Within r2SCAN, C16 Zr2Rh (remark: has imaginary modes; without LO-TO splitting) is found to have a highest phonon wavenumber at q = 0 (without LO–TO splitting) of 201 cm⁻¹.

SrMgFe(PO4)2 in P-1 was studied in r2SCAN+U (remark: without LO-TO splitting), where its highest phonon wavenumber at q = 0 (without LO–TO splitting) equals 1146 cm⁻¹.

aluminum phosphate (AlPO4) in #4 was studied in r2SCAN (remark: without LO-TO splitting), where its highest phonon wavenumber at q = 0 (without LO–TO splitting) equals 1263 cm⁻¹.

Mn3PS8 in R-3m was studied in r2SCAN+rVV10 (remark: without LO-TO splitting), where its highest phonon wavenumber at q = 0 (without LO–TO splitting) equals 427 cm⁻¹.

ditantalum silicide (Ta2Si) in #140 was studied in r2SCAN (remark: without LO-TO splitting), where its highest phonon wavenumber at q = 0 (without LO–TO splitting) equals 436 cm⁻¹.

Within r2SCAN, Sr2Pb2HoCu3O8 in #123 (remark: has imaginary modes; without LO-TO splitting) is found to have a highest phonon wavenumber at q = 0 (without LO–TO splitting) of 649 cm⁻¹.

Within r2SCAN+rVV10, KTlHgSnTe4 in #23 (remark: without LO-TO splitting) is found to have a highest phonon wavenumber at q = 0 (without LO–TO splitting) of 187 cm⁻¹.

Cu3P11 in Cm was studied in r2SCAN (remark: without LO-TO splitting), where its highest phonon wavenumber at q = 0 (without LO–TO splitting) equals 498 cm⁻¹.

K3Cu2NiF9 in #164 was studied in r2SCAN+U (remark: has imaginary modes; without LO-TO splitting), where its highest phonon wavenumber at q = 0 (without LO–TO splitting) equals 512 cm⁻¹.

Nd2Mo2O7 in I41/a was studied in r2SCAN+U (remark: without LO-TO splitting), where its highest phonon wavenumber at q = 0 (without LO–TO splitting) equals 697 cm⁻¹.

Na3InCl6 in #163 was studied in r2SCAN+rVV10 (remark: without LO-TO splitting), where its highest phonon wavenumber at q = 0 (without LO–TO splitting) equals 294 cm⁻¹.

Within r2SCAN, Pb2NdAl3O8 in #224 (remark: without LO-TO splitting) is found to have a highest phonon wavenumber at q = 0 (without LO–TO splitting) of 973 cm⁻¹.